DFT results

WC gives Rb2SrCdSb2 [P-4m2, #115] a computed energy gap of 0.50 eV.
HSE gives HgGaSe2 [I4/mcm, #140] (at 4 GPa) a computed energy gap of 0.00 eV.